| Compound | Symmetry | Case | Theory | Remark | Result |
|---|---|---|---|---|---|
| Sn$_{2}$GeSi$_{6}$C | Cm, #8 | - | PET-MAD-S 1.6 (machine-learned potential) | - | volume 20.8 Å^3/atom |
| CuTiB | Cmcm, #63 | -2.25% biaxial strain in the (001) plane, other dimensions held | GGA-PBEsol | - | N(E) within ~0.2 eV of E$_{F}$ 0.335 states/eV per atom; energy relative to the unstrained structure 16.40 meV/atom; mean in-plane stress σ$_{∥}$ (positive = tensile) -11.60 GPa |
| CaLaAuZn | F-43m | - | SOGGA | without LO-TO splitting | highest optical phonon frequency at Γ 177 cm⁻¹ |
| Rb2TaF4 | I4/mmm | on the lattice of Rb2VF4 | HSE | - | N(E) within ~0.4 eV of E$_{F}$ 0.497 states/eV per atom |
| W$_{4}$Zn$_{3}$CdO$_{16}$ | P2, #3 | - | GGA-PBEsol | doubtful: two programs disagree under PBEsol | conduction-band effective mass 1.51 m_0 |
| Ni$_{2}$RuW | P4/mmm, #123 | - | GGA-PBEsol | - | ρ × λ (directional average) 11.11 10⁻¹⁶ Ω m²; ρλ figure of merit for basal-plane transport 10.43 10⁻¹⁶ Ω m²; ρ$_{0}$ × λ (∥ c) 12.77 10⁻¹⁶ Ω m²; relative energy vs. the I$\bar{4}$m2 polymorph 4.51 meV/atom; Voigt-Reuss-Hill Poisson ratio ν$_{VRH}$ 0.296; isotropic aggregate V$_{P}$ 5.946 km/s |
| Zn$_{2}$HgCdS$_{4}$ | P$\bar{4}$2m, #111 | - | HSE | - | lowest optical phonon frequency at Γ (imaginary shown as negative) 44.67 cm⁻¹ |
| In$_{2}$RhPd | P4/mmm, #123 | - | r²SCAN | - | electron-phonon resistivity at 300 K 14.7 μΩ cm |
| eta-Ti$_{3}$N$_{2}$ | R$\bar{3}$m, #166 | at 5 GPa | HSE12 | - | volume 10.7 Å^3/atom |
| rock-salt InAs | Fm-3m | on the lattice of InP | GAM | - | N(E) within ~0.2 eV of E$_{F}$ 0.548 states/eV per atom; Fermi-surface average of v$_{F}$ 7.905 10⁵ m/s; polarization-averaged intraband plasma energy 6.973 eV; ρ × λ (directional average) 9.328 10⁻¹⁶ Ω m² |
| MoNbHf$_{4}$C$_{6}$ | C2/m, #12 | - | GGA-PBEsol | - | N(E) within ~0.4 eV of E$_{F}$ 0.266 states/eV per atom |
| stannite SnCu$_{2}$BeS$_{4}$ | - | - | PET-OMAD-S (machine-learned potential) | - | volume 17.9 Å^3/atom |